DFT results

At the PBEsol (partly with r2SCAN force constants) + T-matrix and Boltzmann transport level, Mn on Ga's site in beta-Ga2O3 in C2/m (octahedral Ga site, neutral, 4 unpaired electrons, 1e20 defects/cm³, averaged over directions) (remark: the same calculation in r2SCAN missed its lab check; leaves out scattering by the defect's spin or reorientation) shows a lattice thermal conductivity at 300 K (free paths limited by boundaries to 20 nm) of 5.60 W/(m K), a lattice thermal conductivity at 300 K (free paths limited by boundaries to 100 nm) of 9.03 W/(m K) and a lattice thermal conductivity at 300 K (free paths limited by boundaries to 1000 nm) of 13.5 W/(m K).
According to r2SCAN, an O vacancy with added 2 H near the interface of orthorhombic Hf0.5Zr0.5O2(100) on amorphous SiO2 (1.8 Å into the orthorhombic Hf0.5Zr0.5O2 from interface 1) (remark: one site in one model; the defect moves or rebonds away from this site; the passivant doesn't stay bonded at the defect; not checked against measurements) has a passivation reaction energy (negative if exothermic) exchanging atoms with H2 molecules (Fermi level at mid-gap of orthorhombic Hf0.5Zr0.5O2) of 0.32 eV.
According to PBEsol on HSE06 geometries, Al on Si's site next to Sn on Si's site in α-quartz SiO2 in P3221 (charge +1, spin 1, about C1 symmetry, nucleus: O with 1 Al at 1.81 Å and 1 Sn at 2.05 Å, with the most spin) (remark: HSE06, which gave the structure, may spread the hole too far) has an isotropic ¹⁷O hyperfine coupling a of -9.90 MHz, an axial ¹⁷O hyperfine coupling b (A∥ = a + 2b) of -42.7 MHz, a quadrupole coupling eQVzz/h of ¹⁷O of -7.64 MHz and a net spin on the atom (in its Voronoi cell) of 0.609 electrons.
At the PBEsol on HSE06 geometries level, a zirconium atom occupying an aluminum lattice site adjacent to a boron atom occupying an aluminum lattice site in w-AlN (charge -1, spin 1, about Cs symmetry, nucleus: N with 1 B at 1.45 Å, 2 Al at 1.91 Å and 1 Zr at 2.13 Å, 2.13 Å from the atom with the most spin) (remark: sensitive to the k-mesh) shows an isotropic ¹⁴N hyperfine coupling a of 9.53 MHz, an axial ¹⁴N hyperfine coupling b (A∥ = a + 2b) of 1.17 MHz and a net spin on the atom (in its Voronoi cell) of 0.077 electrons.
At the TASK on r2SCAN geometries level, MgZnO₂ (Pmc21) with 6.25% of the Mg sites occupied by Ce (1.3×10²¹ cm⁻³) (periodically doped ordered alloy, neutral impurities, r2SCAN cell parameters from before doping, excluding SOC) (remark: not checked against measurements) shows a Fermi level above the conduction band edge (undoped host with as many electrons in rigid bands) of 1.021 eV and a density of states at the Fermi level (undoped host with as many electrons in rigid bands) of 2.3e+21 per eV per cm³.
According to harmonic transition-state theory on RPBE//rev-vdW-DF2, the reaction Cu(hfac)(cod)* → Cu(cyclo[CCH2CH2CHCHCH2CH2CH])(hfac)* + H* on Al-terminated θ-CuAl2(001) precovered with 1.6 hfac per nm² (1.83 nm² cell, cod: 1,5-cyclooctadiene, hfac: hexafluoroacetylacetonate) (remark: the barrier may be far too high, as the path may not begin at the reactant's lowest pose; the surface itself rearranges; the layer rearranges into a higher form than its reference, and a lower one may exist; may be too fast, as any rise to the separated fragments isn't counted) has a log10 of the reaction probability per collision from the gas (300 °C, if the layer doesn't block it) of -30.0.
According to r2SCAN, an O atom (bonded to 1 In, 1 Ga and 1 Zn; 1.65 Å from the defect) at two interstitial H from a split H2 (charge 0; as one H on metal and a hydroxyl; the metals nearest to either H are Zn at 1.7 Å, Zn at 1.7 Å, Zn at 2.3 Å, Ga at 2.4 Å and Ga at 2.6 Å) in reduced-density amorphous InGaZnO₄ (ρ = 5.53 g cm⁻³) (remark: not checked against measurements; a learned potential made the glass; with the core hole its sign may differ) has an initial-state O 1s binding-energy shift (relative to its element's mean in the defect-free film) of 0.28 eV and an initial-state O 1s binding-energy shift (relative to the same atom without the defect) of 0.41 eV.
At the DD-PBE0 on HSE06 geometries level, interstitial H next to interstitial H in cubic Y2O3 in Ia-3 (charge -1, spin 1/2, about C3 symmetry, nucleus: Y with 6 O at 2.29 Å and 1 H at 2.49 Å, 2.49 Å from the atom with the most spin) (remark: this charge is never the stable one) shows a net spin on the atom (in its Voronoi cell) of 0.001 electrons.